crystal  case  functional  remark  core-level In 3d5/2 binding energy (from the vacuum level of the adsorbate-free surface, calibrated to one measured line) [eV]
amorphous Si3N4 (NH2: 4.3 nm⁻², NH: 4.3 nm⁻²)  In atom (bonded to 3 C, and to N of the surface) of intact adsorbed InMe3, adsorption density 0.86 nm⁻²  PBEsol ΔSCF on r²SCAN+rVV10 geometries  its lab check passed, but had no case like this; one small patch, and a learned potential made the glass; the surface is metastable, as it has a lower form; its calibration, in a metal, may not carry over; at best metastable, as a reacted form is lower  447.85
bare amorphous InGaZnO4  surface In atom (bonded to 4 O, and to Cl of the adsorbate; 1.2 Å below the adsorbate-free surface's top heavy atom) beside intact adsorbed MoO2Cl2, coverage 0.86 per nm²  r²SCAN ΔSCF on r²SCAN+rVV10 geometries  its lab check passed, but had no case like this; one small patch, and a learned potential made the glass; partly dissociated, with a bond stretched by over 18%; its calibration, in a metal, may not carry over; at best metastable, as a reacted form is lower  450.83